crystal; symmetry; system; functional; N↑ − N↓ in the atom's Voronoi cell [electrons]
diamond cubic Si; Fd-3m; interstitial C next to interstitial C, charge -1, spin 1/2, about Cs symmetry, nucleus: Si with 2 C at 1.78 to 1.86 Å and 3 Si at 2.32 to 2.48 Å, 1.86 Å from the atom with the most spin, mean of 2 alike; r2SCAN on HSE06 geometries; 0.008